{"formula": "NiPd3Si4", "sg": "P21/m, #11", "xc": "r2SCAN", "net moment [μB per atom]": 0.00}
{"formula": "Ba32Ga12O", "sg": "P1, #1", "xc": "r2SCAN", "net moment [μB per atom]": 0.05}
{"formula": "Li8Ti12B32I", "sg": "R-3m", "xc": "r2SCAN", "net moment [μB per atom]": 0.00}
{"formula": "CsY10O10", "sg": "I4/mmm, #139", "xc": "r2SCAN+rVV10", "remark": "the magnetic order is undecided", "net moment [μB per atom]": 0.03}
{"formula": "Hf2Nb4Ge3C4", "sg": "P-6m2, #187", "xc": "r2SCAN", "net moment [μB per atom]": 0.00}
{"formula": "Li17Zr9N17", "sg": "Cm, #8", "xc": "r2SCAN", "net moment [μB per atom]": 0.00}
{"formula": "Cs4Sc14S21", "sg": "C2/m, #12", "xc": "r2SCAN+rVV10", "net moment [μB per atom]": 0.00}
{"formula": "UZr2C3", "sg": "Immm, #71", "xc": "r2SCAN", "net moment [μB per atom]": 0.00}
{"formula": "ZnTcO3F3", "sg": "R3, #146", "xc": "r2SCAN+rVV10", "net moment [μB per atom]": 0.00}
{"formula": "molybdenum trioxide", "sg": "P4/ncc, #130", "xc": "r2SCAN+U+rVV10", "net moment [μB per atom]": 0.00}
{"formula": "InAsS4", "sg": "I-4", "xc": "r2SCAN+rVV10", "net moment [μB per atom]": 0.00}
{"formula": "uranium borocarbide", "sg": "P212121, #19", "xc": "r2SCAN", "net moment [μB per atom]": 0.00}